First-principles data

Crystal  Case  Functional  Remark  Result
gaseous BMe2(vinyl)  -  PBE0-D3(BJ)  -  shortest B-C distance (centre to ligand) 1.558 Å; longest B-C distance (centre to ligand) 1.568 Å; intrinsic atomic orbital charge on the central B 0.36 e; Bader charge on the central B 2.01 e
Ga,Ta-codoped polar orthorhombic ZrO₂ (Pca2₁) with 3.12% Ga and 3.12% Ta on the cation sites  cell and ions relaxed to zero stress, single Zr₃₀GaTaO₆₄ SQS cell, single-domain state, 1 along the long axis, 3 along P measured from the fluorite phase  LDA  not checked against measurements  piezoelectric constant e33 -1.87 C/m²; piezoelectric constant e31 -1.53 C/m²; piezoelectric constant e32 -1.87 C/m²; piezoelectric constant e15 -0.23 C/m²; piezoelectric constant e24 0.82 C/m²
bare W(110) versus methylated amorphous SiO2 (a model of SiOCH), with 2.8 Si-CH3 and 1.4 OH per nm²  initial uptake of pentakis(dimethylamido)tantalum after the inhibitor aniline (100 Pa; a layer with a one-molecule gap in each cell wherever it stays), precursor at 10 Pa  transition-state theory on r²SCAN+rVV10 (no better than guessing on published processes)  this method missed its lab check on sticking probabilities; first steps on ideal surfaces, not a film's selectivity; one patch of a glass that a learned potential made; the limits are for a further step that takes 1 s or no time; the slab may have a lower form; this approach missed its lab check on selectivity; uptake on SiOCH is rough; uptake on W(110) is rough  lower limit of log10 of the uptake rate on W(110) over that on SiOCH (150 °C) -7.1; lower limit of log10 of the uptake rate on W(110) over that on SiOCH (250 °C) -9.9; lower limit of log10 of the uptake rate on W(110) over that on SiOCH (350 °C) -11.8; upper limit of log10 of the uptake rate on W(110) over that on SiOCH (150 °C) -5.6; upper limit of log10 of the uptake rate on W(110) over that on SiOCH (250 °C) -6.5; upper limit of log10 of the uptake rate on W(110) over that on SiOCH (350 °C) -7.0
wurtzite AlN containing 8.33 at.% lutetium relative to total cations  no applied stress, one quasirandom Al₄₄Lu₄N₄₈ supercell, single-domain homogeneous reversal by way of the h-BN-type structure  r2SCAN  the same calculation in r2SCAN+rVV10 missed its lab check; real films switch at far lower fields  intrinsic coercive field from the path's steepest slope (forward) 28.9 MV/cm; intrinsic coercive field from the path's steepest slope (backward) 28.5 MV/cm
amorphous SiO₂ surface carrying 4.1 × 10¹⁴ OH/cm²  band of the O-H stretch of OH bonded to Si (2 modes per cell) at the reacting site before the step O-H* + SiCl4 → O-SiCl3* + HCl, computational cell 1.5 nm² in area  r²SCAN+rVV10  such values missed their lab check in r2SCAN+rVV10; one small patch, and a learned potential made the glass  harmonic wavenumber (intensity-weighted mean) 3842 cm-1; anharmonic wavenumber (Morse estimate) 3657 cm-1; harmonic wavenumber with D in place of H 2798 cm-1
gaseous CuCl(NMe3)⁻  doublet, anion of: chloro(trimethylamine)copper  ωB97X-D3(BJ)  the ion is at best metastable  zero-point energy 3.347 eV
adsorbed Mo(c-CCHCHCHCHCH)(C₆H₆) on Mo(110)  -  rev-vdW-DF2  this method missed its lab check  formation energy (against Mo(s), CH4(g) and H2(g)) 9.31 eV
amorphous phase of In-Ga-Zn-O with 1:3:2 cation stoichiometry  O atom (neighbours Ga at 1.93 Å (which has 5 O), Ga at 1.94 Å (5 O), Zn at 2.04 Å (5 O), In at 2.16 Å (5 O)), quenched, defect-free, sample ID 7  r2SCAN  not checked against measurements; a learned potential made the glass  initial-state O 1s binding-energy shift (relative to its element's mean in the defect-free film) 0.29 eV